Calculated properties

| crystal | case | theory | remark | result |
|---|---|---|---|---|
| IrAl(110)/FE-ZrO₂(001) (Pca2_1)/IrAl(110) junction at zero bias (short circuit) | 8 cation planes thick, CsCl-type IrAl strained to fit the film, abrupt single-domain model, polarization counted from cubic fluorite, at the interface that the polarization points toward | r2SCAN+rVV10 | not checked against measurements | areal density of contacts between zirconium in the film and iridium in the electrode 12.5 per nm²; minimum distance between Zr in the film and Ir in the electrode 2.76 angstrom; avg. contact length, film Zr to electrode Ir 3.10 angstrom; areal density of contacts between zirconium in the film and aluminum in the electrode 13.8 per nm²; minimum distance between Zr in the film and Al in the electrode 2.93 angstrom; avg. contact length, film Zr to electrode Al 3.15 angstrom |
| a shorted capacitor of polar (Pca21) Hf0.5Zr0.5O2 (001) between O-ended IrO2(100) electrodes | 4 cation planes thick, ordered alloy, rutile IrO2 strained to fit the film, abrupt single-domain model, polarization counted from cubic fluorite, polarity named as it started, at the interface that the polarization points toward | r2SCAN+rVV10 | not checked against measurements; the film distorted out of its phase; the film reconstructed here | areal density of contacts between zirconium in the film and iridium in the electrode 6.3 per nm²; minimum distance between Zr in the film and Ir in the electrode 2.96 angstrom; avg. contact length, film Zr to electrode Ir 3.20 angstrom |
| IrAl(110)/FE-Hf₀.₅Zr₀.₅O₂(001) (Pca2_1)/IrAl(110) junction at zero bias (short circuit) | 8 cation planes thick, ordered alloy, CsCl-type IrAl strained to fit the film, abrupt single-domain model, polarization counted from cubic fluorite, at the interface that the polarization points toward | r2SCAN+rVV10 | not checked against measurements | areal density of contacts between zirconium in the film and iridium in the electrode 7.6 per nm²; minimum distance between Zr in the film and Ir in the electrode 2.76 angstrom; avg. contact length, film Zr to electrode Ir 3.16 angstrom; areal density of contacts between hafnium in the film and iridium in the electrode 5.0 per nm²; minimum distance between Hf in the film and Ir in the electrode 2.84 angstrom; avg. contact length, film Hf to electrode Ir 2.99 angstrom |